Computed values

C22H34CoN2O20Zn (No. 2) by r2SCAN+U+rVV10 -> stiffness matrix element C45 -3.2 GPa, stiffness matrix element C46 3.2 GPa, stiffness matrix element C56 -0.4 GPa
double perovskite Ca2MnReO6 by r2SCAN+U -> stiffness matrix element C11 215 GPa, stiffness matrix element C12 104 GPa, stiffness matrix element C13 94.1 GPa, stiffness matrix element C22 226 GPa, stiffness matrix element C23 102 GPa, stiffness matrix element C33 230 GPa